DFT results

When Zn on Ta's site in amorphous Cu50Ta50 (mean over sites) is calculated with PBEsol on r2SCAN geometries (remark: not checked against measurements; a learned potential made the glass; only 2 sites gave a value; sites were chosen for an easy hop of the host's atom), the binding energy to a neighbouring Ta vacancy (positive if they attract) is -0.04 eV and the barrier to hop into a neighbouring Ta vacancy is 0.20 eV.
We ran RPBE on r2SCAN geometries on Pt_Ta in a-Ir₄₅Ta₅₅ (mean of the per-site values) (remark: not checked against measurements; a learned potential made the glass; only 2 sites gave a value; sites were chosen for an easy hop of the host's atom) and found that its binding energy to a neighbouring Ta vacancy (positive if they attract) is -0.52 eV and its barrier to hop into a neighbouring Ta vacancy is 0.26 eV.